| formula | space group | case | method | remark | result |
|---|---|---|---|---|---|
| dissociation of BOC(CF3)(CHC(CF3)(O))* into hfac* and B* on Ir(111) | - | hfac: hexafluoroacetylacetonate | rev-vdW-DF2 | not checked against measurements | surface reaction energy ΔE, each adsorbate in its own cell 0.96 eV |
| transition state for the gas-phase ligand-exchange reaction RhH(CO)4 + SiH2Cl2 → RhCl(CO)4 + SiH3Cl | - | singlet reaction channel | ωB97X-D3(BJ) | - | length of the Rh-H bond being cleaved 2.34 Å; Mayer bond order (MBO) of the Rh–H bond being broken 0.12; length of the Si-Cl bond being cleaved 2.52 Å; Mayer bond order (MBO) of the Si–Cl bond being broken 0.48; length of the forming Rh–Cl bond 3.10 Å; BO_Mayer(Rh–Cl) of the forming bond 0.21 |
| InGaZnO4 | P2/m | Zn(In), cations ordered, energetically most favourable configuration at each charge | DFT-HSE06 | not checked against measurements | formation enthalpy change ΔHf of the defect (q = -1, EF = E_VBM) at -1.5% hydrostatic volumetric strain -78 meV; formation enthalpy change ΔHf of the defect (q = -1, EF = E_VBM) at +1.5% hydrostatic volumetric strain 71 meV; formation energy at -2% (001) biaxial strain relative to the unstrained crystal, charge state -1, Fermi level at the valence band maximum -106 meV; formation energy at +2% (001) biaxial strain relative to the unstrained crystal, charge state -1, Fermi level at the valence band maximum 32 meV; ΔE^f (q = -1, EF = Ev, σ ∥ [100], ε = -1%) -28 meV; ΔE^f (q = -1, EF = Ev, σ ∥ [100], ε = +1%) 24 meV |
| gas-phase reaction YCp2(SiH3) → YCp2 + SiH3 | - | - | r²SCAN-D4//PBE0-D3(BJ) | not checked against measurements | bond dissociation energy at 298 K (as an enthalpy) 256.7 kJ/mol |
| Pca2₁ ZrO2 with 6.25% Ce on the cation sites | - | uniform cation-plane-crossing switching path through Pbcm (oxygen crosses), (111) film, ε_biax = +3%, one quasirandom Zr30Ce2O64 cell | DFT-r2SCAN | not checked against measurements | energy barrier to polarisation reversal, ΔEb 172.3 meV per formula unit; end-point energy difference of the switching path (final minus initial) at fixed dopant arrangement -8.9 meV per formula unit; spontaneous polarization Ps (half the switched charge along c) 80.7 μC/cm² |
| Ru(0001) slab, initially bare, with Cl surface coverage of 1.3 atoms per square nanometre | - | 0.76 nm² supercell | rev-vdW-DF2//r²SCAN+rVV10 | r2SCAN+rVV10 missed its lab check on level shifts | work function (WF) 5.16 eV; work-function difference, modified minus unmodified surface -0.07 eV |
| Si0.5Ge0.5(100)-(2×1), with one H on each dimer atom | - | etch step (*Ge)2(*SiH)GeF + HF(g) → (*Ge)2GeF2 + *SiH2 (HF breaking the Ge-Si dimer bond), 1.22 nm² cell | transition-state theory on HSE06-D3(BJ)//r²SCAN+rVV10 | r2SCAN+rVV10 missed its lab check on barriers; one random arrangement of the alloy | common logarithm of the reaction frequency per free site in s⁻¹ at 25 °C, gas supplied at 1 Torr -16.3; common logarithm of the reaction frequency per free site in s⁻¹ at 250 °C, gas supplied at 1 Torr -7.9; common logarithm of the reaction frequency per free site in s⁻¹ at 600 °C, gas supplied at 1 Torr -3.4; log10 of the surface reaction rate constant in s⁻¹ at 25 °C, from the adsorbed state -12.8; log10 of the surface reaction rate constant in s⁻¹ at 250 °C, from the adsorbed state -1.8; log10 of the surface reaction rate constant in s⁻¹ at 600 °C, from the adsorbed state 4.0 |
| a-In–Ga–Zn–O with cation ratio In:Ga:Zn = 1:2:1 | - | O atom (bonded to 1 In and 2 Ga at 1.85 to 2.19 Å), pristine, quenched model 3 | DFT-r2SCAN | such values missed their lab check; a learned potential made the glass | electric quadrupole coupling constant C_Q of the O-17 nucleus -4.75 MHz; quadrupolar asymmetry parameter ηQ 0.67 |
| MoH2/Mo(110) adsorption system | - | - | rev-vdW-DF2 | this method missed its lab check | E_f relative to Mo(s) and H2(g) -0.13 eV |
| surface reaction CH2CHCHCO* + O* ⟶ CHCHCHCO* + OH* on the Rh(211) slab | - | - | harmonic transition-state theory on r²SCAN+rVV10//rev-vdW-DF2 | the same calculation in rev-vdW-DF2 missed its lab check on barriers; the slab's lower magnetic state isn't used | log10 k_fwd (s⁻¹ per site, unit coverages) at 200 °C 0.9; log10 k_fwd (s⁻¹ per site, unit coverages) at 300 °C 2.9; log10 k_fwd (s⁻¹ per site, unit coverages) at 400 °C 4.3; log10 of the reverse rate constant in s⁻¹ at 300 °C, per site at unit coverages 0.1 |
| aqueous [Cu(C3H4N2)2(H2O)4]²⁺ ion | - | octahedral, doublet, ligand bound by 2 ring N, protonated at ring N ×2; ligand, in any protonation state: pyrazole | ωB97M-V/SMD//B3LYP-D4 with no outer waters | - | Cu-N(ring) bond order (Wiberg) 0.25; min. Cu–O(aqua) Wiberg bond order (WBO) 0.05; maximum Cu–OH₂ Wiberg bond index 0.16 |
| H2O adsorbed on GaN(10-10), with one F on each top Ga and one H on each top N | - | coverage 1.01 per nm², intact | RPBE-D3//r²SCAN+rVV10 | not checked against measurements | adsorption energy E_ads (negative = exothermic) -0.61 eV |
| polar o-Hf0.5Zr0.5O2 co-doped on the cation sublattice with In (12.5%) and Nb (12.5%) | - | cell and ions relaxed to zero stress, single Hf12Zr12In4Nb4O64 SQS cell, single-domain state, 1 along the long axis, 3 along P measured from the fluorite phase | r²SCAN+rVV10 | not checked against measurements | elastic modulus C44 87 GPa; elastic modulus C55 82 GPa; elastic modulus C66 121 GPa |
| Na-for-Ta substitution in amorphous Ta50N32O18 | - | averaged over the different sites | PBEsol on r²SCAN geometries | not checked against measurements; a learned potential made the glass; some hops don't start from their lowest state; sites were chosen for an easy hop of the host's atom | solute–vacancy binding energy for an adjacent Ta vacancy (positive = attraction) 0.14 eV |
| amorphous SiO2 surface with a Si-CH3 density of 4.1 nm⁻² | - | butanethiol adsorbed, surface cell area 1.45 nm² | transition-state theory on optB88-vdW//r²SCAN+rVV10 | not checked against measurements; one patch of a glass that a learned potential made; the slab may have a lower form | Arrhenius activation energy of molecular desorption at 250 °C 0.69 eV; log10 of the rate constant for non-dissociative desorption in s⁻¹ at 150 °C 8.6; log10 of the rate constant for non-dissociative desorption in s⁻¹ at 250 °C 10.1; log10 of the rate constant for non-dissociative desorption in s⁻¹ at 350 °C 11.2; log10 of the rate constant for non-dissociative desorption in s⁻¹ at 450 °C 11.9 |
| F substituting for one Pd atom at a depth of 3.9 Å in Pd(100) | - | - | RPBE on rescaled rev-vdW-DF2 geometries | the same calculation in rev-vdW-DF2 missed its lab check on pure metals | substitution energy of F for Pd (F referenced to gas-phase HF minus ½ H2, Pd to solid Pd) 2.83 eV |